DFT results

Calculations on Cd2MgTe4Zn [R3m] with GGA-PBEsol yield an electron band mass of 0.09 m_e.
Calculations on RhIn2 [Fm-3m] with PET-OMat-S (machine-learned potential) yield a B0 of 91 GPa.
With GGA-PBEsol, we obtain for Au2BaSeSnTe3 [P1] a mean atomic volume of 31.7 Å3/atom.
With r²SCAN, we obtain for La2AsBi [Imma] a configurational energy (R-3m ordering taken as zero) of 26.27 meV per atom.